Simulation summary

| crystal | system | theory | remark | result |
|---|---|---|---|---|
| Ge-terminated Si(001)-(2×1), clean apart from the reaction site, with Ge as the top atomic layer | reaction SiHCl* → Si* + HCl(g) (elimination from an adsorbed fragment; the group's Cl leaves with one of its own H atoms) bridging the two atoms of one dimer (Ge and Ge), surface cell area 2.36 nm² | HSE06-D3(BJ)//r²SCAN+rVV10 | not checked against measurements | reaction barrier 2.21 eV; reverse barrier from an intermediate 0.68 eV; E_a,overall incl. desorption (largest energy increase from any state to a later one) 2.27 eV |
| clean GaAs(001)-c(4×4)β | reaction Si2H6(g) → SiH3* + SiH3* (dissociative adsorption) at the two atoms of one dimer (bare As and bare As), the dimer is the middle one of its block, 1.28 nm² cell | RPBE//r²SCAN+rVV10 | r2SCAN+rVV10 missed its lab check on barriers | activation energy with respect to the adsorbed reactant 1.69 eV; relative energy of the transition state (zero = separated reactants) 2.03 eV; overall energy barrier (largest rise from any state to a later one) 2.03 eV |
| dimerized Si(100)-(2×1) surface saturated with one H atom per dimer atom | reaction Si-H* + RuCpEt(CO)2 → Si-Et* + RuH(C5H5)(CO)2 (RuCpEt(CO)2 = dicarbonyl(cyclopentadienyl)(ethyl)ruthenium), 1.18 nm² surface unit cell | HSE06-D3(BJ)//r²SCAN+rVV10 | r2SCAN+rVV10 missed its lab check on barriers; a lower path may exist | energy barrier with respect to the adsorbed state 2.17 eV; ΔE_TS (vs. separated reactants) 1.54 eV |
| amorphous WO3 with 4.1 OH/nm² (model of the native oxide on W) | reaction O-H* + MoCp2H2 → O-MoH(C5H5)2* + H2 (MoCp2H2 = bis(cyclopentadienyl)dihydridomolybdenum), 1.46 nm² surface unit cell | optB88-vdW//r²SCAN+rVV10 | r2SCAN+rVV10 missed its lab check on barriers; from a constrained structure, not a true saddle; its electronic state is in doubt; one patch of a glass that a learned potential made | energy barrier with respect to the adsorbed state 2.44 eV; ΔE_TS (vs. separated reactants) 0.95 eV |
| amorphous HfO2 with 6.7×10¹⁴ OH/cm² | reaction GeH4 → GeH3* + H*, 1.19 nm² surface unit cell | HSE06-D3(BJ)//r²SCAN+rVV10 | r2SCAN+rVV10 missed its lab check on barriers; one patch of a glass that a learned potential made | energy barrier with respect to the adsorbed state 1.38 eV; ΔE_TS (vs. separated reactants) 0.86 eV |
| α-cristobalite SiO2(101) with 4.9 single silanols per nm² | etch step (*O)HfF3 + HCl(g) → *OH + HfClF3(g) (HCl breaking the last Hf-O back bond; once the site has reacted with 2 HF; Hf in place of the reacting Si atom; the site also has a dative bond to *OH), 1.63 nm² cell | rev-vdW-DF2//r²SCAN+rVV10 | r2SCAN+rVV10 missed its lab check on barriers; a higher saddle may lie on the way; the products lie above the transition state; the reference surface relaxed to a lower form; the saddle covers only a later part of the step | reaction barrier measured from the adsorbed initial state 0.56 eV; transition state energy E_TS referenced to the free reactants 0.26 eV; effective activation energy E_a,eff (largest rise from any state to any subsequent state, desorption included) 1.26 eV |
| amorphous Ta2O5 with 4.7×10¹⁴ OH/cm² | reaction O-H* + Ru(C6H6)(chd) → O-Ru(C6H6)(chd·H)* (Ru(C6H6)(chd) = (benzene)(1,3-cyclohexadiene)ruthenium), 1.27 nm² surface unit cell | ωB97M-V//r²SCAN+rVV10 | r2SCAN+rVV10 missed its lab check on barriers; a lower path may exist; one patch of a glass that a learned potential made; the slab has a lower form | energy barrier with respect to the adsorbed state 0.75 eV; ΔE_TS (vs. separated reactants) -0.62 eV |
| clean tungsten (110) surface | reaction Si(nBu)(OH)3 → C4H11O3Si* + H* (by O-H scission; Si(nBu)(OH)3 = butyltrihydroxysilane), 1.13 nm² surface unit cell | rev-vdW-DF2//r²SCAN+rVV10 | r2SCAN+rVV10 missed its lab check on barriers; the adsorbed molecule has a nearly broken bond | energy barrier with respect to the adsorbed state 0.61 eV |